Within LDA, WHfSe2Te2 (P-6m2) (remark: doubtful: it includes the strain energy of another functional's geometry) is found to have an enthalpy of formation of -0.51 eV per atom.
W4C3 (R-3m) was studied in PBEsol, where its enthalpy of formation equals 0.12 eV per atom.
tetragonal Pd3Bi2AlI2 (I-4m2) was studied in LDA, where its enthalpy of formation equals -0.46 eV per atom.
Ba3PBi (P-6m2) was studied in r²SCAN, where its enthalpy of formation equals -0.97 eV per atom.
monoclinic Ga5As4Sb (Cm) was studied in PBEsol, where its enthalpy of formation equals -0.26 eV per atom.
trigonal ZrSi5C6 (P3m1) was studied in SevenNet-0 (machine-learned potential), where its enthalpy of formation equals -0.20 eV per atom.
Within r²SCAN, hexagonal CdIn2HfO6 (P-6m2) is found to have an enthalpy of formation of -2.00 eV per atom.
rhombohedral YAlO3 (yttrium monoaluminate) (R32) was studied in MACE-MPA-0+D3(BJ) (machine-learned potential), where its enthalpy of formation equals -3.33 eV per atom. Experiment gives YAlO3 (perovskite, Pnma) a formation enthalpy of -1813.4 kJ/mol (298 K).